Compound	Theory	Result
Al-doped 4H-SiC (N_Al = 10^18.1 cm⁻³, T_growth = 1600 °C, anion share = 1)	VASP (PBEsol)	log10 of the p-type carrier density in 1/cm³ 17.52; acceptor transition level relative to the VBM 0.160 eV; log10 of the compensating charge density in cm⁻³ 12.28; supersaturation Δμ -1.19 eV
GaAs with 50% GaP, doped with 10^18.9 cm⁻³ Mg, grown at 1000 °C with anion share 0.8 and 10^−2 bar of hydrogen, annealed at 500 °C	our DFT code (r2SCAN)	log10 of the p-type carrier density in 1/cm³ 18.90; base-10 logarithm of the equilibrium solubility in cm⁻³ 19.69; supersaturation Δμ -0.388 eV
GaSb doped to 10^19.35 cm⁻³ with zinc, grown at 425 °C in 10^−1 bar of hydrogen with the anion chemical potential a fraction 0.75 of the way from the anion-poor to the anion-rich limit, and subsequently annealed at 425 °C	HSE (33% exact exchange) defect energies in mass action	log10 of the p-type carrier density in 1/cm³ 19.35; log10 of the compensating charge density in cm⁻³ 13.57; supersaturation Δμ -0.393 eV
Zn-doped GaP (10^17.1 cm⁻³) grown at 620 °C with an anion share of 0	VASP (PBEsol with hybrid band edges)	log10 of the p-type carrier density in 1/cm³ 17.07; acceptor transition level relative to the VBM 0.0451 eV; supersaturation Δμ -0.164 eV